Calculated properties

amorphous H38Si34N28 at 1.779 g/cm³ by r²SCAN+rVV10 (remark: a learned potential made the glass) -> average Born effective charge of H -0.42 e, average Born effective charge of N -2.28 e, average Born effective charge of Si 2.34 e
amorphous Ge22Sb22Se56 by r²SCAN+rVV10 (remark: a learned potential made the glass; this method failed its lab check; its conductivities tend to be low) -> vibrational thermal conductivity at 100 K in the Allen–Feldman model 0.146 W/m·K, vibrational thermal conductivity at 150 K in the Allen–Feldman model 0.155 W/m·K, vibrational thermal conductivity at 200 K in the Allen–Feldman model 0.159 W/m·K, vibrational thermal conductivity at 250 K in the Allen–Feldman model 0.160 W/m·K, vibrational thermal conductivity at 400 K in the Allen–Feldman model 0.163 W/m·K, vibrational thermal conductivity at 500 K in the Allen–Feldman model 0.163 W/m·K